crystal, symmetry, case, theory, remark, result
Ti4SnTe8, #216, "(0 0 1) surface plane, 11.2-Å-thick slab", DFT-r2SCAN, doubtful, work function 4.83 eV
VCo8, #139, "(1 1 0) surface plane, 10.4-Å-thick slab", DFT-r2SCAN, doubtful, surface energy 2.48 J/m²